solute Al(OH)2(H2O)-AsH2 in liquid H2O, initial state, bond at the dash not yet attacked
functional: B3LYP-D4/C-PCM
length of the Al–As bond to the leaving group: 2.455 Å